1. F on O's site in amorphous In-Ga oxide (In:Ga = 3:1): DD-PBE0 (remark: a learned potential made the glass; not checked against measurements; the sites that gave a value needn't be typical; some of the neutral vacancies are shallow in r2SCAN, and may ionise in a larger cell) standard deviation over sites of the Fermi level, counted upwards from the conduction band minimum, at which the ion takes two electrons and parts into a neutral O vacancy and a distant ion (charge +1) 0.20 eV